- MgV2O5 (Cmcm): mBEEF maximum site-projected spin moment 1.081 Bohr magnetons